{"formula": "beta-Ga₂O₃", "sg": "C2/m", "case": "Hᵢ-Zn_Ga pair, Ga site surrounded by 4 O atoms averaging 1.84 Å away, m_tot(q = +1) = 1 μB, m_tot(q = 0) = 0 μB", "xc": "r²SCAN", "remark": "this method missed its lab check", "transition level above valence band (+1/0) [eV]": 0.04, "transition level below conduction band (+1/0) [eV]": 2.99}
{"formula": "theta-Al₂O₃", "case": "N_O-Hf_Al pair, minimum-energy configuration at every charge state", "xc": "DD-r²SCAN", "remark": "not checked against measurements", "transition level above valence band (-1/-2) [eV]": 7.71, "pressure coefficient of the transition level's height above the valence band (-1/-2) [meV/GPa]": 11, "pressure coefficient of the transition level's depth below the conduction band (-1/-2) [meV/GPa]": 34}
{"formula": "wurtzite GaN", "sg": "P63mc", "case": "Mn on Ga's site next to interstitial F, in its lowest form at each charge", "xc": "r²SCAN", "remark": "not checked against measurements", "transition level above valence band (0/-1) [eV]": 1.04, "pressure coefficient of the transition level's height above the valence band (0/-1) [meV/GPa]": 13, "pressure coefficient of the transition level's depth below the conduction band (0/-1) [meV/GPa]": 23}
{"formula": "(NH₂)_Te in free-standing monolayer 2H-MoTe₂", "xc": "r²SCAN+rVV10 + spin-orbit coupling", "remark": "such values missed their lab check", "transition level above valence band (+1/0) [eV]": 0.54, "transition level below conduction band (+1/0) [eV]": 0.49, "transition level relative to the vacuum level (+1/0) [eV]": -4.40}
{"formula": "Si-for-Se substitution in a freestanding 1T-phase HfSe₂ monolayer", "xc": "r²SCAN+rVV10 + spin-orbit coupling", "remark": "such values missed their lab check", "transition level above valence band (+2/+1) [eV]": 0.14, "transition level below conduction band (+2/+1) [eV]": 0.64, "transition level relative to the vacuum level (+2/+1) [eV]": -5.57, "transition level above valence band (+1/0) [eV]": 0.35, "transition level below conduction band (+1/0) [eV]": 0.43, "transition level relative to the vacuum level (+1/0) [eV]": -5.37}
{"formula": "AlInP₂", "sg": "P4̄m2", "case": "Cr_Al center", "xc": "DD-RSH-CAM", "remark": "less sure for a partly filled d or f shell; this method missed its lab check", "transition level above valence band (0/-1) [eV]": 0.66, "transition level below conduction band (0/-1) [eV]": 1.72}
{"formula": "alpha-quartz SiO₂", "case": "V_O-F_O pair, spin magnetic moments of 1 and 0 μB in charge states 0 and -1, respectively, metastable in charge state -1", "xc": "HISS", "remark": "this method missed its lab check", "transition level above valence band (0/-1) [eV]": 7.07, "transition level below conduction band (0/-1) [eV]": 1.90}
{"formula": "Al₂SbAs", "sg": "P4̄m2", "case": "Cu_Al center, alloy with an ordered atomic arrangement", "xc": "r²SCAN+rVV10 with HSE06 band edges + a polaron self-interaction correction", "remark": "spin-orbit coupling matters here, and is left out; less sure for a partly filled d or f shell; may be too deep; this method missed its lab check", "transition level above valence band (-1/-2) [eV]": 1.10, "transition level below conduction band (-1/-2) [eV]": 0.23}
{"formula": "Ca on W's site in free-standing monolayer 2H-WSe2", "xc": "r²SCAN+rVV10", "remark": "such values missed their lab check", "transition level above valence band (+1/0) [eV]": -0.09, "transition level below conduction band (+1/0) [eV]": 1.79, "transition level relative to the vacuum level (+1/0) [eV]": -5.44, "transition level above valence band (0/-1) [eV]": 0.76, "transition level below conduction band (0/-1) [eV]": 0.94, "transition level relative to the vacuum level (0/-1) [eV]": -4.58}
{"formula": "wurtzite AlN", "sg": "P63mc", "case": "Be on Al's site next to Li on Al's site, in its lowest form at each charge", "xc": "HSE", "remark": "the spin is unsure; not checked against measurements", "transition level above valence band (0/-1) [eV]": 0.92, "pressure coefficient of the transition level's height above the valence band (0/-1) [meV/GPa]": -2, "pressure coefficient of the transition level's depth below the conduction band (0/-1) [meV/GPa]": 46}
{"formula": "added Rh atom in a-TiSi₂O₆", "case": "average of the lowest-energy sites of the cells", "xc": "HSE06 on r²SCAN geometries", "remark": "not checked against measurements; a learned potential made the glass", "transition level above valence band (+3/+2) [eV]": 1.58, "transition level above valence band (+2/+1) [eV]": 2.07, "transition level above valence band (+1/0) [eV]": 3.62, "transition level above valence band (0/-1) [eV]": 4.26}
{"formula": "Al₅Y₃O₁₂ garnet", "case": "Li_Al center, 24d site, 4-fold O coordination, mean distance 1.77 Å", "xc": "HSE", "remark": "the host's gap may be too narrow", "transition level above valence band (+3/+1) [eV]": 0.66, "transition level below conduction band (+3/+1) [eV]": 5.63, "transition level above valence band (+1/-2) [eV]": 1.62, "transition level below conduction band (+1/-2) [eV]": 4.66}